## decomposition of adsorbed NH2NH to adsorbed NH2 and adsorbed NH on the Ir(111) surface
harmonic transition-state theory on optB88-vdW//rev-vdW-DF2 results
remark: the same calculation in rev-vdW-DF2 missed its lab check on barriers
log10(kf/s⁻¹) at 200 °C: 8.1
log10(kf/s⁻¹) at 300 °C: 9.1
log10(kf/s⁻¹) at 400 °C: 9.8
log10 of the reverse rate constant in s⁻¹ at 300 °C, per site at unit coverages: -1.0

## gaseous NbBr5, name: niobium pentabromide
binary-encounter-Bethe (BEB) theory on Hartree-Fock orbitals with an ωB97M-V threshold results
remark: not checked against measurements; Hartree-Fock's electronic state may differ from DFT's
total EI cross section (100 eV): 21.4 Å²
total EI cross section (200 eV): 16.2 Å²
total EI cross section (500 eV): 9.16 Å²
total EI cross section (1000 eV): 5.47 Å²

## β-Si3N4(0001) surface with 6.0 NH2/nm² and 6.0 NH/nm², reaction N-H* + CoCp2 → N-Co(C5H5)* + CpH (first ligand exchange), surface supercell of 1.50 nm²
r2SCAN+rVV10 results
zero-point energy correction to the activation energy from the adsorbed state: -0.13 eV
change in the transition-state energy on including ZPE, versus separated reactants: -0.12 eV
zero-point energy correction to the adsorption energy before reaction: 0.01 eV

## the reaction cyclo[C(CH2CH3)CH2CH2CH2CH2]* → cyclo[C(CH2CH3)CH2CH2CH2CH]* + H* on Al-terminated RuAl(100)
optB88-vdW//rev-vdW-DF2 results
remark: not checked against measurements
reaction energy with each species adsorbed separately: 0.11 eV

## amorphous Si2N2O (1.7 NH2/nm², 3.4 OH/nm², 3.4 NH/nm²), reaction O-H* + Ge2H6 → O-GeH3* + GeH4, 1.18 nm² slab cell, gas phase at 10 Pa
transition-state theory on rev-vdW-DF2//r2SCAN+rVV10 results
remark: this method missed its lab check on sticking probabilities; a lower path may exist; its edge-sharing tetrahedra may be unusually reactive; one patch of a glass that a learned potential made; the saddle may be that of another motion; the slab has a lower form; with estimated vibrations
base-10 logarithm of the unimolecular rate constant from the adsorbed state in s⁻¹ at 250 °C: -4.0

## cubic CaF2 [Fm-3m, #225], interstitial P (P_i) diffusion, path: the lowest for long-range travel within one plane, charge -1
r2SCAN results
remark: not checked against measurements
E_mig: 0.19 eV

## Ca-doped monoclinic HfO2 (P21/c) with Ca on 9.38% of cation sites and charge-compensating vacancies on 4.69% of O sites, cell and ions relaxed to zero stress, single Hf29Ca3O61 SQS cell
LDA results
remark: not checked against measurements
tr(ε∞)/3: 4.77

## a shorted capacitor of polar (Pca21) Hf0.5Zr0.5O2 (001) between Ir(110) electrodes, 8 cation planes thick, ordered alloy, fcc Ir strained to fit the film, abrupt single-domain model, polarization counted from cubic fluorite
HSE06 band edges on the r2SCAN+rVV10 line-up results
remark: this method missed its lab check
φBn at the interface where P points from the electrode into the film: 2.70 eV
n-type Schottky barrier with polarisation pointing towards the interface: 2.79 eV
φBp at the interface where P points from the electrode into the film: 3.07 eV
depth of the valence-band maximum below the electrode Fermi level (P toward the interface): 2.98 eV

## Cu [Fm-3m], Ge on Cu's site at the coherent twin boundary on (111)
r2SCAN results
remark: not checked against measurements
segregation energy at the site closest to the fault plane (negative = bound): -0.066 eV

## Ge cluster model GeH(GeH3)(OH)-GeH3 undergoing Ge-Ge oxidation by HO2⁻ in water, concerted oxidation with 3 additional explicit waters, etchant concentration 1 mol L⁻¹
ωB97M-V/SMD//B3LYP-D4 results
remark: this method missed its lab check; ωB97M-V's barriers for Ge and SiGe are far above those from measured etch rates
gas-phase electronic energy term in the Gibbs free energy barrier ΔG‡ at 25 °C: -80.0 kJ/mol
implicit solvation contribution to the free energy barrier at 25 °C: 102.2 kJ/mol
ZPE correction to the activation free energy at 25 °C: 5.4 kJ/mol
thermal enthalpy contribution to the Gibbs free energy of activation at 25 °C: 0.1 kJ/mol
entropy term (-TΔS) of the free energy barrier at 25 °C: 54.8 kJ/mol

## gas-phase dissociative ionization e⁻ + Mo(iPrCp)2H → Mo(iPrCp)H⁺ + iPrCp + 2 e⁻
PBE0-D3(BJ)//ωB97X-D3(BJ) results
remark: not checked against measurements; a ground state's spin is unsure
thermodynamic energy threshold E_thr at 0 K: 10.93 eV

## GaN(1-100) with an overlayer of SiO2, mean line of the regular N atoms inside the GaN in a stack
PBEsol on HSE06 geometries results
remark: one small model of the interface
σ of the initial-state N 1s core-level shifts over atoms: 0.05 eV